Computed values

At the DFT-r2SCAN level, Fe$_3$O$_{12}$Sc$_5$ [P-6m2, No. 187] shows a volume of 11.5 Å³ per atom. At the r2SCAN+rVV10 level, As$_2$PoSnZn$_2$ [P3m1, No. 156] shows a volume of 26.9 Å³ per atom.